We ran PBEsol on Sb-doped polar orthorhombic ZrO2 (Pca2₁) with Sb on 6.25% of cation sites and charge-compensating vacancies on 1.56% of O sites (stress-free, one quasi-random Zr30Sb2O63 cell) (remark: not checked against measurements) and found that its orientationally averaged ε_∞ is 5.67.
We ran r2SCAN on polar orthorhombic (Pca21) ZrO2 with Ce on 25% of the cation sites (stress-free, one quasi-random Zr24Ce8O64 cell) (remark: not checked against measurements; the polar phase is strongly distorted) and found that its orientationally averaged ε_∞ is 5.51.
When polar orthorhombic (Pca21) HfO2 with La on 18.8% of the cation sites and compensating vacancies on 4.69% of the O sites (stress-free, one quasi-random Hf26La6O61 cell) is calculated with r2SCAN+rVV10 (remark: not checked against measurements; the polar phase is strongly distorted), the orientationally averaged ε_∞ is 4.63.
When Mg-doped polar orthorhombic HfO2 (Pca2₁) with Mg on 6.25% of cation sites and charge-compensating vacancies on 3.12% of O sites (stress-free, one quasi-random Hf30Mg2O62 cell) is calculated with PBEsol (remark: not checked against measurements), the orientationally averaged ε_∞ is 4.98.